DFT results

amorphous indium zinc oxide with an atomic In:Zn ratio of 1:5, Zn atom (bonded to 4 O; 2.70 Å from the defect) at interstitial H (charge -1; as H on metal; nearest metals Zn at 1.6 Å, Zn at 1.6 Å, Zn at 2.6 Å, Zn at 2.7 Å and Zn at 2.9 Å) by DFT (r2SCAN) (remark: not checked against measurements; a learned potential made the glass; the structure isn't a minimum in HSE06; usually not the lowest form at this charge; includes a lasting rearrangement of the glass; without the cell's charged background, about 0.2 eV higher per unit of positive charge; with the core hole its sign may differ) → Zn 1s binding energy shift in the initial-state approximation, relative to the Zn mean in the pristine film -0.09 eV, initial-state Zn 1s core-level binding energy shift relative to the same atom in the defect-free structure 0.07 eV
bare In0.5Ga0.5As(110), surface Ga atom (bonded to 2 As, and to O of the adsorbate; 0.8 Å below the adsorbate-free surface's top heavy atom) beside adsorbed atomic O, coverage 0.69 per nm² by r2SCAN+rVV10 (remark: the alloy is an ordered stand-in; a bond of the surface opens) → smallest bond length d(Ga–As) 2.38 Å, longest Ga-As bond distance 2.39 Å, distance from surface Ga to the bonded O atom of the adsorbate 1.81 Å